[DFT (LDA)] Pd2HfSi2 (#139): electronic DOS in a window of about ±0.2 eV centered on the Fermi energy = 0.491 states/eV per atom
[PBEsol+SOC] Ni2TaSi2 (#139), at 10 GPa: electronic DOS in a window of about ±0.2 eV centered on the Fermi energy = 0.491 states/eV per atom